compound; symmetry; method; mean atomic volume [Å³ per atom]
intermetallic BaAg2Al2; P4/nmm, No. 129; PET-OMat-S (machine-learned potential); 24